Relaxed structures from a DFT study of an N vacancy near the interface of Si3N4 on GaN(1-100)

They can include metastable forms and reference structures, such as a clean host or a free molecule. Learned potentials proposed many of the starting structures, and made any amorphous part.

A periodic cell (Ga160H36N299Si100, charge +2, net moment 1 μB), relaxed in HSE06:
595
Lattice="12.7344 10.3688 0 -12.7344 10.3688 0 -0.7444 -0.0573 24.4299" pbc="T T T"
H -5.053 9.92 -0.001
Ga -8.068 12.786 0.42
Ga 4.685 12.798 0.407
Ga -4.978 12.981 0.448
Ga 7.783 12.965 0.447
Ga -1.803 2.401 0.521
N 4.513 4.503 0.489
N 4.56 14.826 0.528
Ga 1.455 2.468 0.639
N -11.31 9.552 0.619
Ga 1.367 12.831 0.558
Ga -1.83 12.853 0.579
N -5.041 4.621 0.684
N 1.258 4.558 0.663
N 1.297 9.566 0.703
N -1.886 9.698 0.742
N 4.626 9.688 0.669
N 10.829 9.676 0.69
N 1.248 14.9 0.696
N -5.084 14.997 0.677
N -1.933 4.437 0.768
N -7.994 9.665 0.841
N -1.944 14.834 0.758
Ga 1.253 7.619 0.937
Ga -8.2 7.724 0.917
Ga 7.673 7.727 0.944
Ga 4.458 7.757 0.864
Ga 1.251 18.011 0.909
Ga -1.925 18.081 0.932
Ga -5.04 7.722 0.97
Ga -1.902 7.706 1
N -4.975 9.656 0.98
N 7.727 9.66 0.95
N -0.2 1.894 1.546
Ga 2.965 10.338 1.542
Ga 12.532 10.302 1.52
N -3.431 12.324 1.548
N 3.026 12.289 1.464
N 6.223 12.347 1.546
N 9.322 12.309 1.533
Ga 2.925 5.129 1.566
Ga -9.707 10.316 1.626
N -9.647 12.284 1.576
N -0.235 12.28 1.575
N -6.508 12.364 1.56
Ga 2.926 15.468 1.562
Ga -0.314 5.105 1.704
Ga 6.054 5.14 1.654
Ga -0.248 10.338 1.663
Ga 6.142 10.404 1.712
Ga 9.321 10.369 1.719
Ga -3.503 15.517 1.737
Ga -0.322 15.505 1.705
Ga 6.1 15.488 1.684
N 2.899 17.419 1.732
Ga -3.473 5.124 1.757
N -6.638 7.054 1.821
N 2.885 7.075 1.785
N 6.026 7.084 1.764
Ga -6.532 10.425 1.795
Ga -3.416 10.394 1.763
N -3.466 7.072 1.875
N -0.336 7.06 1.872
N -3.495 17.451 1.861
N -0.347 17.456 1.851
Ga -0.225 2.518 3.436
Ga 3.006 2.548 3.434
N 2.945 4.5 3.423
N 2.948 9.708 3.408
Ga -6.578 12.947 3.444
Ga 2.983 12.909 3.381
Ga 6.159 12.924 3.433
Ga 9.323 12.91 3.443
N 2.95 14.86 3.418
N -0.223 20.075 3.418
N -0.255 4.472 3.516
N -9.767 9.684 3.458
N -0.241 9.695 3.487
N 6.12 9.711 3.516
N 9.331 9.711 3.534
Ga -3.422 12.932 3.459
Ga -0.235 12.917 3.454
N -6.635 14.889 3.481
N -3.456 14.869 3.54
N -0.267 14.86 3.518
N 6.118 14.866 3.498
N -3.445 4.485 3.552
Ga -6.621 7.743 3.614
Ga -0.268 7.732 3.649
Ga 2.917 7.739 3.576
Ga 6.085 7.746 3.576
Ga 9.283 7.751 3.637
N -6.582 9.708 3.579
N -3.397 9.709 3.561
Ga -0.275 18.119 3.622
Ga 2.923 18.087 3.555
Ga -3.44 7.743 3.662
N 1.384 12.291 4.348
N -1.815 1.916 4.385
N 1.389 1.918 4.361
Ga 1.359 5.126 4.409
Ga 4.51 5.152 4.419
Ga -11.369 10.333 4.376
Ga -8.198 10.342 4.438
Ga 1.372 10.339 4.388
Ga 4.52 10.344 4.403
Ga 7.724 10.343 4.434
Ga 10.94 10.336 4.415
N -8.16 12.295 4.397
N -5.001 12.301 4.404
N -1.823 12.292 4.395
N 4.553 12.295 4.36
N 7.735 12.292 4.393
Ga 1.357 15.499 4.4
Ga 4.518 15.506 4.416
Ga -5.035 5.142 4.468
Ga -1.838 5.124 4.471
N -8.226 7.093 4.479
N -5.04 7.095 4.523
N -1.852 7.083 4.541
N 1.341 7.088 4.494
N 4.503 7.107 4.485
N 7.671 7.109 4.496
Ga -1.805 10.344 4.462
Ga -4.996 10.352 4.478
Ga -5.05 15.526 4.452
Ga -1.851 15.512 4.464
N -1.86 17.466 4.523
N 1.34 17.457 4.471
Ga 1.376 2.549 6.233
N -11.369 9.694 6.221
N 1.371 9.695 6.226
N 4.529 9.708 6.237
Ga 1.379 12.922 6.227
Ga 4.553 12.931 6.234
N 1.371 14.874 6.245
Ga -1.811 2.543 6.258
N -5.021 4.505 6.291
N -1.832 4.493 6.301
N 1.37 4.503 6.255
N 4.538 4.518 6.259
Ga -8.205 7.742 6.31
Ga -5.025 7.74 6.346
Ga 1.354 7.734 6.316
Ga 4.529 7.75 6.311
Ga 7.698 7.746 6.323
N -8.201 9.7 6.261
N -4.994 9.697 6.284
N -1.798 9.688 6.282
N 7.73 9.701 6.253
N 10.938 9.694 6.253
Ga -8.176 12.935 6.255
Ga -5.002 12.935 6.268
Ga -1.814 12.922 6.265
Ga 7.734 12.925 6.259
N -5.028 14.884 6.279
N -1.837 14.871 6.293
N 4.541 14.882 6.256
Ga -1.844 18.104 6.339
Ga 1.354 18.103 6.298
Ga -1.841 7.728 6.359
Ga 6.132 10.35 7.148
N -0.208 1.912 7.184
Ga -3.432 5.131 7.232
Ga -0.224 5.126 7.203
Ga 2.955 5.149 7.205
Ga 6.122 5.158 7.216
N -6.621 7.106 7.24
N -0.235 7.084 7.227
N 2.943 7.104 7.224
N 6.112 7.113 7.237
Ga -9.795 10.34 7.174
Ga -6.6 10.349 7.165
Ga -3.398 10.333 7.184
Ga -0.2 10.327 7.191
Ga 2.947 10.342 7.173
Ga 9.335 10.331 7.158
N -9.771 12.296 7.18
N -6.592 12.305 7.202
N -3.405 12.289 7.19
N -0.205 12.283 7.178
N 2.964 12.298 7.172
N 6.136 12.306 7.189
N 9.33 12.286 7.186
Ga -3.438 15.51 7.221
Ga -0.224 15.5 7.191
Ga 2.956 15.516 7.198
Ga 6.125 15.519 7.22
N -3.448 17.464 7.232
N -0.237 17.457 7.211
N 2.94 17.47 7.215
Ga -0.206 20.694 7.182
N -3.441 7.086 7.253
Ga -3.394 2.547 9.047
Ga -0.196 2.53 9.049
N -0.214 4.483 9.04
Ga -9.787 7.75 9.042
Ga 2.949 7.751 9.05
N -9.78 9.707 9.005
N -6.589 9.719 8.973
N -3.396 9.674 8.988
N -0.181 9.677 9.024
N 2.961 9.708 9.004
N 6.147 9.724 8.962
N 9.339 9.68 8.972
Ga -9.758 12.948 9.031
Ga -3.394 12.92 9.048
Ga -0.192 12.901 9.044
Ga 2.979 12.948 9.025
N -0.211 14.853 9.027
N 2.981 14.897 9.044
Ga -0.246 18.091 9.039
N -0.187 20.049 9.019
N -3.442 4.496 9.071
N 2.978 4.529 9.051
Ga -3.452 7.719 9.088
Ga -0.245 7.719 9.054
Ga -6.607 7.762 9.075
Ga 6.126 7.768 9.07
Ga -6.578 12.959 9.061
Ga 6.155 12.956 9.055
N -6.595 14.903 9.054
N -3.445 14.869 9.059
N 6.142 14.9 9.06
Ga -3.456 18.094 9.069
Ga -4.985 10.348 9.87
Ga -1.801 10.286 9.904
Ga 7.752 10.349 9.865
Ga 10.93 10.289 9.904
Ga -8.173 10.397 9.867
Ga 4.566 10.398 9.868
Ga -1.825 15.464 9.944
N -1.849 17.419 9.935
N 1.347 17.46 9.944
N -1.792 1.878 9.973
N 1.414 1.908 9.993
Ga -5.027 5.149 10.049
Ga -1.826 5.091 9.962
Ga 1.375 5.13 9.968
Ga 4.573 5.175 10.012
N -1.844 7.045 9.955
N -8.205 7.124 9.981
N -5.046 7.101 10.043
N 1.349 7.091 9.957
N 4.531 7.128 9.985
N 7.689 7.108 10.032
Ga -11.341 10.32 9.989
Ga 1.4 10.318 9.99
N -1.788 12.243 9.962
N -4.978 12.312 9.991
N 1.418 12.274 9.987
N 7.755 12.313 9.991
N -8.185 12.357 10.002
N 4.55 12.358 10.002
Ga -5.029 15.525 10.036
Ga 1.377 15.498 9.959
Ga 4.572 15.54 10.011
N -4.975 9.683 11.636
N 7.767 9.69 11.636
N -8.118 9.777 11.64
N 4.622 9.78 11.642
N -1.783 9.585 11.684
N 10.953 9.596 11.689
N -1.826 14.769 11.749
Ga -1.755 2.467 11.83
Ga 1.462 2.53 11.836
N -1.829 4.41 11.776
N 1.407 4.476 11.796
Ga -1.89 7.642 11.781
Ga 1.305 7.733 11.764
Ga -8.245 7.821 11.782
Ga 4.492 7.824 11.787
Ga -1.754 12.827 11.819
Ga 1.466 12.89 11.833
N 1.413 14.834 11.784
Ga -1.894 18.019 11.76
Ga 1.3 18.103 11.751
N -5.067 4.548 11.919
N 4.614 4.619 11.879
Ga -5.078 7.761 11.899
Ga 7.659 7.767 11.889
N -11.3 9.694 11.855
N 1.444 9.69 11.855
Ga -8.164 13.04 11.865
Ga -4.935 12.967 11.852
Ga 4.571 13.039 11.867
Ga 7.799 12.965 11.856
N -5.07 14.92 11.899
N 4.613 14.986 11.881
Ga -6.508 10.417 12.537
Ga 6.234 10.418 12.544
Ga -3.372 10.15 12.606
Ga 9.366 10.158 12.62
N -6.557 12.337 12.64
N 6.177 12.337 12.645
N -0.296 17.328 12.633
Ga -0.23 4.977 12.728
N -0.286 6.98 12.678
N 2.862 7.104 12.719
Ga -0.224 10.241 12.732
Ga -12.957 10.259 12.75
N -0.087 12.211 12.749
Ga -0.228 15.326 12.707
N 2.859 17.469 12.703
N -0.091 1.873 12.764
Ga -3.4 4.961 12.816
Ga 2.953 5.168 12.767
N -3.458 6.944 12.782
Ga -9.593 10.332 12.762
Ga 3.148 10.333 12.768
N -3.347 12.108 12.78
N 9.386 12.123 12.802
Ga -3.396 15.336 12.777
Ga 2.95 15.533 12.765
N -3.458 17.321 12.765
N -6.73 7.372 12.939
N 6.012 7.376 12.934
Ga -6.61 5.301 13.038
Ga 6.13 5.303 13.032
N -9.692 12.297 12.974
N 3.042 12.299 12.984
H -6.567 12.514 13.645
H 6.17 12.517 13.648
N -8.88 9.165 14.138
N 3.865 9.169 14.145
H -0.755 9.837 14.121
H -0.743 20.252 14.146
Si -10.049 7.979 14.227
Si 2.694 7.986 14.242
N -3.755 9.212 14.198
N 8.99 9.217 14.213
Si -0.281 7.459 14.345
Si -0.284 17.781 14.301
N -3.412 3.9 14.424
N -0.294 4.08 14.387
N 3.188 4.344 14.417
Si -7.268 8.557 14.351
Si 5.479 8.558 14.352
N -6.353 9.974 14.366
N 6.395 9.976 14.373
N -3.416 14.256 14.36
N -0.283 14.399 14.351
N 3.185 14.72 14.424
Si -3.441 17.924 14.44
Si -3.135 2.208 14.52
Si -0.091 2.41 14.469
Si -3.446 7.557 14.452
Si -3.139 12.567 14.494
Si -0.09 12.739 14.454
Si -9.803 13.029 14.641
N 1.072 18.806 14.622
N 1.089 8.474 14.66
Si 2.927 13.036 14.651
N -1.848 7.534 14.992
N -6.696 15.368 14.983
N 6.029 15.382 14.993
N -1.838 17.875 14.962
N -1.549 1.797 15.132
N -1.556 12.135 15.113
Si -4.846 10.054 15.168
Si 7.9 10.058 15.19
N 1.422 2.137 15.39
N 1.421 12.498 15.404
N 0.303 16.643 15.421
H -1.538 0.863 15.522
Si 4.5 4.418 15.52
N -4.297 6.335 15.513
N 0.279 6.348 15.512
H -1.561 11.196 15.49
Si 4.494 14.801 15.534
N -4.295 16.695 15.488
N -4.138 11.611 15.617
N 8.605 11.625 15.643
N 2.906 7.148 15.702
N 2.901 17.513 15.69
N -7.136 7.594 15.767
N 5.605 7.583 15.755
N -8.439 13.015 15.797
N 4.277 13.036 15.822
Si -3.537 15.061 15.838
Si -0.341 15.179 15.848
Si -3.533 4.709 15.903
Si -0.355 4.861 15.884
H -1.786 17.651 15.948
Si -5.964 6.314 16.021
Si 6.777 6.304 16.023
H -1.793 7.24 15.957
Si 1.321 7.485 16.137
Si 1.295 17.796 16.09
N -5.011 9.06 16.535
N 7.722 9.055 16.547
H -5.384 13.895 16.451
N -1.941 15.215 16.502
N -1.948 4.927 16.586
Si -8.518 7.123 16.695
Si 4.232 7.113 16.693
H -5.98 8.793 16.676
H 6.753 8.783 16.674
N -10.484 10.435 16.897
N -4.458 13.94 16.874
H 7.349 14.04 16.914
N -4.378 3.602 17.036
N 4.302 5.367 16.982
N 2.291 10.494 16.97
N 4.307 15.758 17.003
H 1.6 4.827 17.118
Si -11.094 12.078 17.112
Si 1.651 12.139 17.143
H 1.602 15.211 17.113
N 0.654 4.483 17.24
N 0.664 14.846 17.236
Si 8.71 12.249 17.313
Si -4.064 12.269 17.276
H -2.78 9.839 17.536
Si -8.287 12.588 17.456
Si 4.443 12.629 17.48
H 9.947 9.768 17.573
N 0.824 18.349 17.579
N 0.933 8.064 17.658
N -6.068 6.26 17.909
N 6.626 6.261 17.896
Si -4.158 9.522 17.906
Si 8.571 9.466 17.944
Si -11.67 9.68 17.857
N -0.662 20.274 17.944
Si 1.139 9.776 17.967
N -0.61 9.959 18.012
N -7.925 10.947 18.03
N 4.841 11.002 18.042
N -8.856 8.081 18.101
N 3.876 8.087 18.095
Si -9.281 9.82 18.103
Si 3.523 9.848 18.145
N -9.867 12.837 18.119
Si -1.871 15.716 18.103
N 0.257 1.941 18.244
Si 5.404 5.073 18.246
Si -1.798 5.385 18.204
N 2.868 12.893 18.165
N -7.097 13.64 18.234
N 5.658 13.688 18.227
N -2.58 2.097 18.301
N 7.799 11.043 18.302
N -4.966 11.058 18.293
N 0.264 12.36 18.297
N -2.612 12.489 18.283
Si 5.407 15.486 18.271
N -1.827 17.402 18.289
N -1.663 7.076 18.43
Si -0.499 8.257 18.52
Si -0.631 18.549 18.464
Si -1.209 0.998 18.709
Si 0.379 3.626 18.687
Si -1.218 11.439 18.7
Si 0.38 14.069 18.737
H 2.386 6.1 18.761
H 2.393 16.494 18.843
N -4.18 8.136 18.932
N 8.486 8.084 18.969
Si -6.491 10.635 19.014
Si 6.276 10.665 19.014
N -3.397 15.506 18.965
N -1.123 4.189 19.243
N -3.287 5.273 19.18
Si -5.768 7.509 19.243
N -10.619 9.803 19.239
N -1.153 14.609 19.224
Si 6.883 7.519 19.253
N 2.213 9.899 19.347
Si -2.737 3.518 19.423
Si 3.432 6.92 19.367
Si -3.081 6.975 19.437
N -6.616 8.987 19.394
N 6.072 9.028 19.367
Si -2.77 13.908 19.404
Si -3.182 17.208 19.391
Si 3.442 17.333 19.414
N 4.776 5.804 19.706
Si 2.768 2.785 19.839
N 4.815 16.226 19.757
N 1.564 4.046 19.887
H -5.231 4.431 19.916
Si -6.938 13.127 19.9
Si 2.764 13.198 19.891
Si 5.837 13.152 19.883
H -5.278 14.774 19.941
N 1.571 14.483 19.956
H -7.333 8.894 20.106
H 5.409 8.957 20.133
N -0.127 18.684 20.076
N 0.012 8.556 20.186
N 11.035 10.746 20.351
N -1.812 10.754 20.377
Si -11.237 8.876 20.507
N -6.682 11.532 20.499
N 6.115 11.576 20.489
N -8.432 13.585 20.502
N 4.336 13.592 20.491
Si 1.665 8.947 20.632
N -5.82 14.223 20.608
N 6.971 14.242 20.585
N 2.794 7.672 20.769
N -9.925 7.757 20.817
N -3.266 2.819 20.927
H -0.618 3.258 20.908
N -3.323 13.215 20.919
H -0.742 13.785 20.906
H -1.448 6.952 21.04
N -5.565 7.222 20.985
N 6.907 7.239 20.98
N -2.281 7.558 20.954
Si -1.289 9.267 20.976
N -10.593 12.07 20.981
N -2.701 17.246 20.998
Si 4.715 4.762 21.107
N 2.112 12.11 21.062
Si 4.787 15.123 21.126
H -1.99 16.539 21.188
Si -0.845 19.819 21.166
H -5.836 6.302 21.296
H 6.617 6.33 21.295
N -0.677 12.854 21.297
Si 1.688 4.796 21.422
H -9.924 11.415 21.357
Si -2.122 1.644 21.527
N -0.618 2.425 21.482
Si -2.175 12.089 21.534
Si 1.746 15.239 21.524
H 2.83 11.611 21.577
N 3.257 5.157 21.846
N -12.017 9.724 21.8
Si -4.679 3.268 21.862
Si -4.746 13.623 21.876
N 3.347 15.445 21.924
Si 0.956 2.158 22.116
Si 0.832 12.607 22.078
N 0.912 6.149 22.202
Si -6.825 11.372 22.283
Si 5.995 11.435 22.262
H -1.265 3.732 22.408
Si 2.227 7.3 22.374
Si -5.648 8.285 22.43
Si 7.003 8.29 22.405
N 1.492 8.987 22.4
H -1.242 14.241 22.44
N 1.178 16.653 22.404
Si -2.905 18.166 22.383
Si 2.616 17.77 22.508
Si -2.75 7.892 22.582
N 8.578 9.008 22.609
N 5.902 9.675 22.643
N -1.7 19.386 22.563
N 1.228 3.736 22.66
N -3.986 9.079 22.667
N -1.379 9.259 22.745
N -6.883 9.577 22.667
N 1.128 14.16 22.695
N -7.244 15.331 22.676
N 5.609 15.262 22.68
N -4.265 4.654 22.828
N -1.337 4.648 22.863
N -5.632 12.491 22.906
N 7.181 12.529 22.904
N -4.333 14.987 22.854
N -1.329 15.159 22.858
N -10.025 9.13 23.098
N 4.508 11.694 23.237
N 10.148 11.657 23.177
N -2.614 11.774 23.207
N -8.286 11.576 23.281
Si 0.275 4.957 23.366
Si 3.944 5.37 23.394
Si 0.446 9.865 23.427
Si -11.518 9.996 23.389
Si 4.279 9.98 23.363
Si 9.867 9.988 23.381
N 0.587 11.554 23.396
Si 0.283 15.503 23.448
Si 4.091 15.636 23.443
Si -5.712 5.356 23.517
Si -8.519 9.879 23.522
Si -2.805 10.131 23.492
Si -5.79 15.737 23.503
Si -2.771 5.087 23.594
N 3.365 6.969 23.619
N -5.715 7.066 23.633
N 6.858 7.069 23.62
N -11.737 11.66 23.563
Si -2.826 15.511 23.579
N -8.962 6.9 23.659
N -2.844 17.168 23.734
N -2.664 6.773 23.755
H 0.185 6.981 23.971
H -0.046 17.124 24.088
H 6.943 9.847 24.39
